Computed values

MoSi2-type PdTi2 (space group I4/mmm) ([100] axis strained by -2.25%, remaining dimensions unchanged) was studied in HSE06, where its density of states within about 0.2 eV of the Fermi level equals 0.471 states/eV per atom, its mean Fermi velocity equals 5.652 10⁵ m/s, its energy relative to the unstrained cell equals 7.214 meV/atom and its uniaxial stress, positive in tension equals -6.372 GPa.

orthorhombic Ru2CaC2 (space group Fddd) was studied in PBEsol, where its density of states within about 0.2 eV of the Fermi level equals 0.196 states/eV per atom, its shear modulus (Hill average) equals 65.89 GPa, its Young's modulus (Hill average) equals 178.8 GPa, its Poisson's ratio (Hill average) equals 0.357, its longitudinal speed of sound in a polycrystal equals 6.656 km/s and its transverse speed of sound in a polycrystal equals 3.140 km/s.

Within HSE06, tetragonal Al2Ag3TaTi4 (space group P4mm) is found to have a density of states within about 0.2 eV of the Fermi level of 0.770 states/eV per atom.

orthorhombic NiCoRuW (space group Pmmm) (+3% (001) biaxial strain, out-of-plane dimension fixed) was studied in HSE06, where its density of states within about 0.2 eV of the Fermi level equals 0.455 states/eV per atom, its spin polarisation near the Fermi level equals 22.25 %, its largest spin moment on one atom equals 2.061 μB, its energy relative to the unstrained cell equals 39.27 meV/atom and its mean in-plane stress, positive in tension equals 15.29 GPa.

Within r2SCAN, orthorhombic AgIrCa (space group Imma) is found to have a density of states within about 0.2 eV of the Fermi level of 0.781 states/eV per atom, a Drude plasma energy (mean over directions) of 3.701 eV and a resistivity times mean free path, ρλ (mean over directions) of 14.45 10⁻¹⁶ Ω m².

Within OFR2, tetragonal Sc4CNO2 (space group I4/mmm) is found to have a density of states within about 0.2 eV of the Fermi level of 0.187 states/eV per atom.

cubic NiCuP (space group F-43m) was studied in rSCAN, where its density of states within about 0.2 eV of the Fermi level equals 0.549 states/eV per atom and its mean Fermi velocity equals 6.736 10⁵ m/s.

cubic SnCu3 (space group Pm-3m) was studied in r2SCAN, where its density of states within about 0.2 eV of the Fermi level equals 0.270 states/eV per atom, its mean Fermi velocity equals 11.34 10⁵ m/s, its Drude plasma energy (mean over directions) equals 8.334 eV and its resistivity times mean free path, ρλ (mean over directions) equals 8.418 10⁻¹⁶ Ω m².

Within sX-LDA, BaLaZn2Si2 (space group P-3m1) (-2% biaxial strain in the (0001) plane) is found to have a density of states within about 0.2 eV of the Fermi level of 0.558 states/eV per atom.

Within r2SCAN, orthorhombic NiNb2 (space group Fmmm) is found to have a density of states within about 0.2 eV of the Fermi level of 0.790 states/eV per atom and a mean Fermi velocity of 4.670 10⁵ m/s.

rhombohedral SnGe5C2 (space group R3m) (-1.5% isotropic strain within the (0001) plane) was studied in HSE06, where its density of states within about 0.2 eV of the Fermi level equals 0.057 states/eV per atom, its energy relative to the unstrained cell equals 5.480 meV/atom and its mean in-plane stress, positive in tension equals -3.275 GPa.

Within HISS, rhombohedral Sc3As2 (space group R-3m) is found to have a density of states within about 0.2 eV of the Fermi level of 0.601 states/eV per atom.